Calculated properties

With PET-OMat-S (machine-learned potential), we obtain for monoclinic S2SbSnY4 (P2/m) a formation energy of -1.44 eV per atom.
Calculations on a hexagonal Mg-La-Ag compound MgLaAg2(11-20) slab (P63/mmc) (9.6 Å film) with DFT (PBEsol) yield a density of states within about 0.2 eV of the Fermi level of 0.787 states/eV per atom.
Calculations on the (001) surface of NbMn4P2 (P42/mnm) (5.4 Å film) with hybrid DFT (HSE06) (remark: doubtful: it includes the strain energy of another functional's geometry) yield a surface energy of 2.88 J/m².
With DFT (r2SCAN), we obtain for a (010) slab of orthorhombic tungsten boride (W3B) (Cmcm) (9.2 Å film) a mean distance to the nearest neighbour of 2.316 Å, a distance between the film's outermost nuclei of 7.647 Å and a shortest distance between two atoms of 2.258 Å.
Calculations on a neutral vacant cesium site (Va_Cs) (11-fold site) in orthorhombic cesium antimonide (Cs2Sb) (Pnma) (48-atom cell) with DFT (r2SCAN) yield a net spin moment of the cell of 0.998 μB.
Calculations on monoclinic Pd-Ag compound Pd4Ag3 (C2/m) with DFT (PBEsol) yield a volume of 15.4 Å³ per atom.
With SOGGA, we obtain for a (101) slab of tetragonal barium iron silicide (BaFe2Si2) (I4/mmm) (15.2 Å film) a density of states within about 0.2 eV of the Fermi level of 0.855 states/eV per atom, a spin polarisation near the Fermi level of -30.03 % and a largest spin moment on one atom of 2.031 μB.
Calculations on tetragonal Sc-Au-Al compound Sc3AuAl2 (P4/mmm) with hybrid DFT (HSE06) yield a calculated band gap of 0.00 eV.
Calculations on Bi3Se3O (P63/m) with HISS (remark: doubtful) yield a density of states within about 0.4 eV of the Fermi level of 0.257 states/eV per atom.
Calculations on an orthorhombic Mg-Ag-Zn compound Mg3Ag3Zn2(100) slab (Immm) (5.0 Å film) with hybrid DFT (HSE06) (remark: doubtful: it includes the strain energy of another functional's geometry) yield a surface energy of 1.02 J/m².
With mBEEF, we obtain for zinc-site palladium (Pd_Zn) in wolframite-type O4WZn (1 in 4) a net spin moment of the cell of 2 μB and a largest spin moment on one atom of 1.350 μB.
With DFT (r2SCAN), we obtain for tetragonal Ca-Cu-Al compound CaCu2Al2 (P4/nmm) a volume of 17.8 Å³ per atom.
With hybrid DFT (HSE06), we obtain for tetragonal Y-Au-Ga compound Y3Au2Ga (P4/mmm) a bulk modulus of 80 GPa.
Calculations on TiIrAl2 (I-4m2) with MS-B86bl yield a density of states within about 0.2 eV of the Fermi level of 0.448 states/eV per atom and a mean Fermi velocity of 4.554 10⁵ m/s.
With HISS+SOC, we obtain for a slab cut parallel to the (100) plane of Pd-Au-Al compound Pd2Au6Al (about 14 Å thick (on the ordered crystal's own axes), with Cu for the outermost Au) a density of states within about 0.2 eV of the Fermi level of 0.246 states/eV per atom.
With MGGAC, we obtain for lithium-site cadmium (Cd_Li) (3-fold site) in anticotunnite Li2O (1 in 32) a net spin moment of the cell of 1 μB and a largest spin moment on one atom of 0.283 μB.
Calculations on a neutral C interstitial in MgAg2Sn (P4/mmm) (32-atom cell) with r2SCAN+SOC yield a density of states within about 0.4 eV of the Fermi level of 0.297 states/eV per atom.
Calculations on monoclinic Ag-Zn compound Ag4Zn (C2/m) with DFT (PBEsol) yield a volume of 16.1 Å³ per atom.
With rev-vdW-DF2, we obtain for monoclinic ordered Sc3Hf0.5Zr0.5O6 (Pm) (remark: doubtful: it includes the strain energy of another functional's geometry) a formation energy of -3.63 eV per atom.
Calculations on tin-site rhodium (Rh_Sn) in tetragonal copper zinc tin sulfide (Cu2ZnSnS4) (I-4) (1 in 4) with hybrid DFT (HSE06) yield a calculated gap between filled and empty levels of 0.000 eV.
With DSH, we obtain for cubic FH3K4 (Pm-3m) a calculated widest gap near the Fermi level of 6.482 eV and a calculated gap between filled and empty levels of 6.482 eV.
With DFT (r2SCAN), we obtain for the (110) surface of Ta5VMo4 (P4/mmm) (6.8 Å film) a surface energy of 2.89 J/m².
Calculations on oxygen-site sulfur (S_O) in rhombohedral lithium lanthanum iron oxide (LiLa2FeO6) (R-3) (1 in 24) with DFT (r2SCAN) (remark: not the ground state) yield a net spin moment of the cell of 12 μB and a largest spin moment on one atom of 2.473 μB.
With DFT (PBEsol), we obtain for a neutral Y-on-Bi antisite in Y5Bi4Te (I4/m) (30-atom cell) a density of states within about 0.4 eV of the Fermi level of 0.488 states/eV per atom.